DFT results

* Ni3Si (Pm-3m), slip by 1/6[11-2] on (111), between atomic planes 2.00 Å apart: r2SCAN (remark: not checked against measurements) ideal shear strength (atoms relaxed only normal to the slip plane) 9.62 GPa, GSFE at full slip (normal relaxation only) 709 mJ/m²